First-principles data

AgCdInS3 (silver cadmium indium sulfide) in No. 8, holes in the valence band
functional: HSE06 + spin-orbit coupling
Seebeck coefficient S at T = 600 K and doping concentration 1e+18 cm⁻³: 643 μV K⁻¹
Seebeck coefficient S at T = 600 K and doping concentration 1e+19 cm⁻³: 445 μV K⁻¹
Seebeck coefficient S at T = 600 K and doping concentration 1e+20 cm⁻³: 247 μV K⁻¹
Seebeck coefficient S at T = 600 K and doping concentration 1e+21 cm⁻³: 70 μV K⁻¹

BaSrMgSe3 (barium strontium magnesium selenide) in No. 62, T = 300 K
functional: r2SCAN+rVV10
phonon thermal conductivity in the a direction inside one 100 nm grain: 1.3 W/(m·K)
single-grain lattice thermal conductivity κl (b axis, 100 nm grain): 1.8 W/(m·K)
c-axis lattice thermal conductivity of a single 100 nm grain: 0.96 W/(m·K)

V-Fe compound V3Fe in No. 223
functional: r2SCAN
average phonon frequency of the V atoms: 227 cm-1
average phonon frequency of the Fe atoms: 224 cm-1

ordered Hg0.5Cd0.5S in No. 33, T = 300 K
functional: r2SCAN+rVV10
phonon thermal conductivity (κph): 0.70 W/(m·K)
phonon thermal conductivity of the isotopically pure crystal: 0.71 W/(m·K)
κL at 100 nm grain size: 0.60 W/(m·K)
phonon thermal diffusivity: 0.46 mm²/s
volumetric heat capacity at constant volume: 1.53 MJ/(m³ K)
heat-capacity-weighted phonon–phonon linewidth in per cent of frequency: 4.9